B3LYP-D4/C-PCM with no outer waters predicts that the dication [CeO(C2H5NO2)(H2O)5]²⁺ in water (pentagonal bipyramidal, singlet, ligand bound by 1 carboxyl O, protonated at amine N; ligand, in any protonation state: glycinate) has a bond length from Ce to the ligand's carboxyl O of 2.428 Å, a bond length from Ce to oxo of 1.834 Å, a shortest bond length from Ce to water of 2.552 Å and a longest bond length from Ce to water of 2.588 Å.